Computed values

Compound  Case  Functional  Remark  Effective electrode screening length (λ_eff) [Å]
shorted FeCAP made of (001)-oriented Pca21 Hf0.5Zr0.5O2 and (111)-oriented, titanium-terminated TiN electrodes  8 cation planes thick, ordered alloy, rock-salt TiN strained to fit the film, abrupt single-domain model, polarization counted from cubic fluorite, with Sc in place of all the outermost cations and 1/2 O removed for each outermost cation at its top interface, at the bottom electrode  r2SCAN+rVV10  this method missed its lab check; includes any change in the interface's bonding  0.049